When the reaction Mo(NtBu)2(NMe2)2 → Mo(NtBu)(NMe2)2* + NtBu* (Mo(NtBu)2(NMe2)2 = bis(tert-butylimido)bis(dimethylamido)molybdenum) at a full inhibitor layer of butanethiol (bound by BuSH → C4H9S* + ½ H2; 6.1 per nm²) on bare W(110) (1.48 nm² cell, gas at 10 Pa) is calculated with transition-state theory on optB88-vdW//r2SCAN+rVV10 (remark: not checked against measurements; a surface atom is drawn up, over an unknown barrier; from a constrained structure, not a true saddle; the final products' energy is unknown; the top may be a constrained point on the way into the layer; with estimated vibrations), the log₁₀ of the net reaction rate per surface site (s⁻¹) at 150 °C, side reactions ignored is -106.2, the log₁₀ of the net reaction rate per surface site (s⁻¹) at 250 °C, side reactions ignored is -87.2 and the log₁₀ of the net reaction rate per surface site (s⁻¹) at 350 °C, side reactions ignored is -74.2.